Simulation summary

| crystal | space group | system | theory | remark | result |
|---|---|---|---|---|---|
| amorphous In-Zn-O with In:Zn = 1:1 | - | O atom (neighbours In at 2.03 Å (which has 4 O), In at 2.23 Å (5 O), In at 2.30 Å (6 O), In at 2.32 Å (6 O)), quenched, defect-free, sample ID 6, 1 eV broadening applied, energy calibrant: measured ZnO peak | r2SCAN with half a core hole | such values missed their lab check; a learned potential made the glass | E_peak (O K-edge XAS, peak 5 of 5) 544.0 eV |
| amorphous phase of In-Ga-Zn-O with 2:3:1 cation stoichiometry | - | In atom (with a share of the trapped electrons; neighbours O at 2.11, 2.14, 2.16 and 2.24 Å; nearest metal In at 2.75 Å; 4.32 Å from the defect) at interstitial H (charge -1; as a hydroxyl; nearest metals Ga at 2.5 Å, In at 2.7 Å, Ga at 2.9 Å, In at 2.9 Å and Ga at 3.1 Å) | LAK ΔSCF on r2SCAN geometries | not checked against measurements; a learned potential made the glass; metals trap two of the electrons, and in HSE06 such forms are almost never as stable as charge +1; without the cell's charged background, about 0.2 eV higher per unit of positive charge | XPS chemical shift ΔEb of the In 3d level relative to its mean in the defect-free film -0.34 eV |
| Mo(N(CH3)2)4 adsorbed on Si-terminated tetragonal MoSi2(112) precovered with 4.8 CH3 per nm² | - | supercell area of 1.65 nm² | rev-vdW-DF2 | this method missed its lab check on clean surfaces | adsorption energy, with more negative values meaning stronger binding -0.79 eV |
| tetragonal (P42/nmc) phase of HfO2 doped with Ho on 6.25% of cation sites, with 1.56% of the O sites vacant for charge compensation | - | cell and ions relaxed to zero stress, single Hf30Ho2O63 SQS cell | DFT-HSE06 | not checked against measurements; the tetragonal cell is distorted, and is tetragonal only on average; 4f levels left out | computed band gap (counting any defect levels) 6.06 eV |
| amorphous Ga-Zn oxide (Ga:Zn = 1:5) | - | Zn atom (bonded to 4 O; 3.34 Å from the defect) at an O vacancy holding two H (charge 0; as two H on metals; the missing O was bonded to 1 Ga and 3 Zn; nearest metals Ga at 1.8 Å, Zn at 2.0 Å, Zn at 2.7 Å, Zn at 2.8 Å and Zn at 3.1 Å) | HSE06 on r2SCAN geometries | such values missed their lab check; a learned potential made the glass | ⁶⁷Zn NQCC (C_Q) 14.3 MHz |
| zincblende InP | - | La_i diffusion, path: the lowest for long-range travel, charge +3 | DFT-PBEsol | a rival form or path lies close; the same calculation in r2SCAN missed its lab check | ΔVm (> 0 if the migration barrier rises under compression) -7.2 Å³; strain derivative of the migration barrier for biaxial strain in the (001) plane (tensile positive), minimum over orientations -1 meV/%; strain derivative of the migration barrier for biaxial strain in the (001) plane (tensile positive), maximum over orientations 40 meV/%; lower limit over orientations of the slope of hopping barrier versus tensile strain, uniaxial loading along [110] -11 meV/%; max. dE_m/dε over orientations (uniaxial stress ∥ [110], tensile ε > 0) 31 meV/% |
| ordered Hf0.5Zr0.5O2 | Pc | substitutional Al impurity at the Zr site adjacent to H at an interstitial site, polar orthorhombic phase, Hf and Zr in alternate (001) planes, charge -1, spin 1/2, about C1 symmetry, nucleus: Al with 6 O at 1.88 to 2.04 Å, part of the defect, 3.91 Å from the atom with the most spin | PBEsol on HSE06 geometries | this charge is never the stable one | ²⁷Al quadrupolar coupling constant 3.10 MHz; integrated spin magnetization in the atom's Voronoi volume 0.000 electrons |
| the reaction Al(C2H5)(CH3)* → Al(C2H5)* + CH3* on Al-terminated D023-ZrAl3(110) | - | - | harmonic transition-state theory on rev-vdW-DF2 | this method missed its lab check on barriers | 200 °C forward rate constant, log10(k/s⁻¹) 12.2; 300 °C forward rate constant, log10(k/s⁻¹) 12.2; 400 °C forward rate constant, log10(k/s⁻¹) 12.1; log10(k_rev/s⁻¹) at 300 °C, per site at unit coverages 10.6 |
| neutral complex [RuO2(H2PO4)(OH)(H2O)] in water | - | trigonal bipyramidal, singlet, ligand bound by 1 phosphoryl O, protonated at phosphoryl O ×2; ligand, in any protonation state: phosphate | ωB97M-V/SMD//B3LYP-D4 with no outer waters | a closed shell was kept, though an open one is lower | Wiberg bond index between Ru and the ligand's phosphoryl O 0.43; min. Wiberg BO for Ru–O(oxo) 1.49; greatest Wiberg BO of any Ru–oxo bond 1.50; Ru-OH bond order (Wiberg) 0.76; WBI for the Ru–O_water bond 0.27 |
| C | Fd-3m | As substitutional adjacent to a C self-interstitial, charge +2, spin 1/2, about Cs symmetry, nucleus: C with 4 C at 1.35 to 1.55 Å, 2.3 Å from the atom with the most spin | DD-PBE0 on HSE06 geometries | - | isotropic ¹³C hyperfine coupling constant 34.3 MHz; anisotropic ¹³C HFC A_aniso (A∥ = A_iso + 2A_aniso) 3.53 MHz; integrated spin magnetization in the atom's Voronoi volume 0.022 electrons |
| amorphous In-Ga oxide (In:Ga = 1:5) | - | H atom (neighbours Ga at 1.82 Å (which has 4 O), Ga at 1.84 Å (2 O); nearest O at 2.50 and 2.68 Å) at an O vacancy holding one H (charge -1; as H on metal; the missing O was bonded to 3 Ga; nearest metals Ga at 1.9 Å, Ga at 2.1 Å, Ga at 2.2 Å, Ga at 3.2 Å and Ga at 3.3 Å) | DFT-r2SCAN | such values missed their lab check, which had only other elements; a learned potential made the glass; metals trap two of the electrons, and in HSE06 such forms are almost never as stable as charge +1 | ²H QCC (C_Q) 0.042 MHz; quadrupolar asymmetry parameter ηQ 0.43 |
| wurtzite Al0.67Sc0.33N(0001) capacitor with Ru(0001) electrodes under short-circuit boundary conditions | - | 8 cation planes thick, ordered alloy with zigzag chains of the rarer cation, hcp Ru strained to fit the film, abrupt single-domain model, with 1/3 N removed for each outermost cation at its top interface, polarized away from the top interface, planes counted from the interface that the polarization points away from | r2SCAN+rVV10 | not checked against measurements | out-of-plane polar off-centering of cations relative to anions in cation plane 2 0.51 Å; out-of-plane polar off-centering of cations relative to anions in cation plane 3 0.52 Å; out-of-plane polar off-centering of cations relative to anions in cation plane 4 0.52 Å; out-of-plane polar off-centering of cations relative to anions in cation plane 5 0.52 Å; out-of-plane polar off-centering of cations relative to anions in cation plane 6 0.52 Å; out-of-plane polar off-centering of cations relative to anions in cation plane 7 0.51 Å |
| amorphous SiO2 with 4.1 Si-CH3 per nm² | - | C atom (bonded to 2 H, O and C; one of 4 alike) of intact adsorbed Hf(OEt)4, coverage 0.34 per nm² | r2SCAN ΔSCF on r2SCAN+rVV10 geometries | not checked against measurements; one small patch, and a learned potential made the glass | core-level C 1s binding-energy shift (relative to C bonded to 2 H, O and C in gaseous Hf(OEt)4) -0.93 eV; initial-state part of the C 1s shift (relative to C bonded to 2 H, O and C in gaseous Hf(OEt)4) -0.26 eV; final-state (screening) part of the C 1s shift (relative to C bonded to 2 H, O and C in gaseous Hf(OEt)4) -0.67 eV |
| perovskite BaTiO3 with 1 Mg for Ti and 2 Nb for Ti in 8 formula units | - | lowest arrangement found, stress-free, space group Cm, pseudocubic axes a ≤ b ≤ c | PBEsol on r2SCAN+rVV10 geometries | not checked against measurements | avg. O Born effective charge (BEC, aa component) -2.95 e; mean Born effective charge Z*bb of O -2.87 e; site-averaged BEC of O along c -2.87 e |
| dissociation of adsorbed N2O into adsorbed N2 and O on Ir(111) at an EtCp precoverage of 1.9 nm⁻² | - | supercell area of 1.61 nm² | RPBE//rev-vdW-DF2 | no saddle was found on the path; the reactant is unbound in this method, so this means little | activation energy along the proposed path, from the adsorbed reactant 0.15 eV |
| amorphous phase of In-Ga-Zn-O with 1:3:2 cation stoichiometry | - | O atom (neighbours Ga at 1.82 Å (which has 4 O), Ga at 1.88 Å (4 O), Zn at 1.96 Å (3 O); 2.97 Å from the defect) at an O vacancy (charge 0; the missing O was bonded to 1 In and 2 Zn; nearest metals Zn at 1.8 Å, In at 1.8 Å, Zn at 1.8 Å, In at 3.4 Å and In at 3.4 Å) | LAK with a full core hole on r2SCAN geometries | such values missed their lab check; a learned potential made the glass | O K-edge absorption onset shift relative to the same atom without the defect -0.05 eV; O K-edge absorption centroid shift relative to the same atom without the defect 0.05 eV |
| amorphous Ga-Zn-O with Ga:Zn = 1:1 | - | O atom (bonded to 1 Ga and 2 Zn at 1.86 to 1.93 Å), melt-quench model no. 4, without defects | r2SCAN with semicore states | such values missed their lab check; a learned potential made the glass | nuclear quadrupole coupling constant C_Q of ¹⁷O 4.80 MHz |
| ferroelectric o-phase (Pca21) ZrO2 (111) layer between two grounded Co (0001) contacts | - | 6-cation-plane film, Co (hcp) strained to match, abrupt contacts, single-domain state, P vs. cubic fluorite | LDA on r2SCAN+rVV10 geometries | the same calculation in HSE06 missed its lab check; an electrode reconstructed | electron barrier height for polarization directed away from the interface 1.19 eV; conduction-band offset from the electrode Fermi level (P toward the interface) 1.20 eV; hole barrier Φh at the interface with negative bound polarization charge 2.58 eV; Φp (P pointing toward the interface) 2.56 eV |
| monoclinic ZrO2 | P2_1/c | substitutional Sc impurity at the Zr site, charge +1, spin 1, about C1 symmetry, nucleus: O with 2 Zr at 2.04 to 2.08 Å and 1 Sc at 2.17 Å, 2.57 Å from the atom with the most spin | DFT-HSE06 | a lower, rearranged state exists | smallest-magnitude principal value of the ¹⁷O hyperfine tensor -0.04 MHz; intermediate-magnitude principal value of the ¹⁷O hyperfine tensor -0.48 MHz; ¹⁷O A-tensor eigenvalue of largest magnitude -20.6 MHz; core-polarization contribution to the ¹⁷O isotropic hyperfine coupling constant 5.82 MHz |
| amorphous In-Zn-O with In:Zn = 1:2 | - | In atom (bonded to 5 O; to 6 O without the defect; 2.55 Å from the defect) at an O vacancy with one H 3.9 Å away (charge -1; as H on metal; the missing O was bonded to 1 In and 3 Zn; the metals nearest to the vacant site are In at 1.7 Å, Zn at 1.8 Å, In at 2.4 Å, In at 2.5 Å and Zn at 3.2 Å) | DFT-r2SCAN | not checked against measurements; a learned potential made the glass; it may ionize in a larger cell; metals trap two of the electrons, and in HSE06 such forms are almost never as stable as charge +1; includes a lasting rearrangement of the glass; without the cell's charged background, about 0.2 eV higher per unit of positive charge; with the core hole its sign may differ | initial-state chemical shift of the In 1s binding energy from its mean in the defect-free film 0.69 eV; In 1s binding energy shift in the initial-state approximation, relative to the same atom without the defect 0.25 eV |
| gaseous InMe2F | - | name: fluorodimethylindium | binary-encounter-Bethe (BEB) theory on Hartree-Fock orbitals with an ωB97M-V threshold | this method missed its lab check | peak electron-impact total ionization cross section (TICS) 10.4 Å² |
| gaseous Ni(PH3) | - | name: (phosphine)nickel | r2SCAN-D4//ωB97X-D3(BJ) | not checked against measurements; the double hybrid and the other functionals disagree; another form is lower in this method; this method's vertical and adiabatic electronic energies are in an impossible order, so at least one is poor | EA_ad (anion is a loosely bound fragment complex) 0.07 eV |
| amorphous In-Ga-Zn oxide (In:Ga:Zn = 3:2:1) | - | O atom (neighbours Ga at 1.90 Å (which has 4 O), In at 2.28 Å (5 O), In at 2.34 Å (6 O), In at 2.35 Å (5 O); 2.48 Å from the defect) at an O vacancy (charge 0; the missing O was bonded to 4 In; nearest metals In at 1.7 Å, In at 2.1 Å, In at 2.1 Å, In at 2.3 Å and Ga at 3.3 Å), 1 eV broadening, energy scale calibrated to ZnO's measured peak | r2SCAN with half a core hole | not checked against measurements; a learned potential made the glass | cross section at the 1st of 2 maxima in the O K-edge NEXAFS spectrum 0.89 Mb; O K-edge XANES peak height (absolute cross section, 2nd of 2 peaks) 1.25 Mb |
| clean β-Si3N4(0001) surface | - | surface N atom (bonded to H and 2 Si; 0.3 Å below the adsorbate-free surface's top heavy atom) beside reacted HfCp(NMe2)3 (split into C11H22HfN3 (on N and Si) and H (on N)), at a coverage of 0.67/nm² | r2SCAN ΔSCF on r2SCAN+rVV10 geometries | its lab check passed, but had no case like this; the surface is metastable, as it has a lower form; other products may be lower | N 1s binding energy (referenced to the vacuum level of the adsorbate-free surface, calibrated to one measured line) 404.43 eV; N 1s chemical shift referenced to the substrate's own N 1s line 1.80 eV; initial-state part of BE(N 1s) − BE(substrate N 1s) 1.57 eV; N 1s XPS shift due to final-state effects, measured from the substrate's own peak 0.23 eV |